DFT results

Task: estimate the SCAN result for AlGa2SbAs2 (space group Cm) (-2% (001) biaxial strain).
Answer: hole mass (harmonic mean over directions) 0.129 m_e